Computed values

crystal  symmetry  case  functional  remark  result
Ga4Al4Sb5As3  P3m1  -  PET-OMat-S (machine-learned potential)  -  lowest optical phonon at the zone centre (negative if imaginary) 24.18 cm⁻¹
Ca2ZnSi  Fm-3m  -  r2SCAN  -  lowest optical phonon at the zone centre (negative if imaginary) 114.5 cm⁻¹
BaNi4O7  P6_3/m  -  SevenNet-0 (machine-learned potential)  -  lowest optical phonon at the zone centre (negative if imaginary) 49.88 cm⁻¹
Ca2AuO2I  R-3m  -  PBEsol  -  lowest optical phonon at the zone centre (negative if imaginary) 57.19 cm⁻¹; mean electronic relative permittivity 4.779; long-wavelength refractive index (mean over directions) 2.186; birefringence (extraordinary less ordinary index) -0.023
Rh6ZnPt  Cmmm  -  MACE-MPA-0 (machine-learned potential)  -  lowest optical phonon at the zone centre (negative if imaginary) 97.78 cm⁻¹
Nb5CoZn4  P4/mmm  -  PET-OMat-S (machine-learned potential)  -  lowest optical phonon at the zone centre (negative if imaginary) 57.32 cm⁻¹
BeCd3TeS3  Amm2  -  PET-OMAD-S+D3(BJ) (machine-learned potential)  -  lowest optical phonon at the zone centre (negative if imaginary) 40.74 cm⁻¹
lanthanum phosphate  I4_1/a  -  MACE-MPA-0 (machine-learned potential)  -  lowest optical phonon at the zone centre (negative if imaginary) 97.71 cm⁻¹
MnFe3Al2  Cmmm  -  PET-OMat-S (machine-learned potential)  -  lowest optical phonon at the zone centre (negative if imaginary) 113.0 cm⁻¹
SnGe3S2Te2  R-3m  -  MACE-MPA-0 (machine-learned potential)  -  lowest optical phonon at the zone centre (negative if imaginary) -67.32 cm⁻¹
Ru3Rh2Co2  C2/m  -  MACE-MPA-0 (machine-learned potential)  -  lowest optical phonon at the zone centre (negative if imaginary) 111.8 cm⁻¹
Co2Cu3Pt3  Pm  -  PET-OMat-S (machine-learned potential)  -  lowest optical phonon at the zone centre (negative if imaginary) 86.68 cm⁻¹
LaY2Co4Ga2  C2/m  -  PET-OMat-S (machine-learned potential)  -  lowest optical phonon at the zone centre (negative if imaginary) 73.99 cm⁻¹
Lu6O3N2  C2/m  -  SevenNet-l3i5 (machine-learned potential)  -  lowest optical phonon at the zone centre (negative if imaginary) 85.49 cm⁻¹
CoAu2In2  P-3m1  -  PET-OMat-S (machine-learned potential)  -  lowest optical phonon at the zone centre (negative if imaginary) 38.70 cm⁻¹
Pb2Sn2HgTe5  P1  -  PET-OMAD-S (machine-learned potential)  -  lowest optical phonon at the zone centre (negative if imaginary) 11.26 cm⁻¹
Rh4NiSi2  R-3m  -  PBEsol  -  lowest optical phonon at the zone centre (negative if imaginary) 141.9 cm⁻¹
C3H9ISn  P2_1/m  under an applied pressure of 3 GPa  HSE06+D3(BJ)  -  lowest optical phonon at the zone centre (negative if imaginary) -157.3 cm⁻¹
TaRuCuPt  Pmmm  -  SevenNet-0 (machine-learned potential)  doubtful: it relaxed to a cell whose proportions differ from the given one's by over 8%  lowest optical phonon at the zone centre (negative if imaginary) 72.70 cm⁻¹
K2CaSnO4  P2/m  -  SevenNet-l3i5 (machine-learned potential)  -  lowest optical phonon at the zone centre (negative if imaginary) 73.95 cm⁻¹
PtPd5Ni6  Pmm2  -  EAM (force field)  -  lowest optical phonon at the zone centre (negative if imaginary) 21.82 cm⁻¹
Nb8Cu  I4/mmm  -  GFN1-xTB (tight binding)  -  lowest optical phonon at the zone centre (negative if imaginary) 55.83 cm⁻¹
Cr4IrRhSi2  P-4m2  -  PET-OMat-S (machine-learned potential)  -  lowest optical phonon at the zone centre (negative if imaginary) 101.2 cm⁻¹
C4H14Br2CoN2O6  P21/c  -  PBEsol  -  lowest optical phonon at the zone centre (negative if imaginary) 41.75 cm⁻¹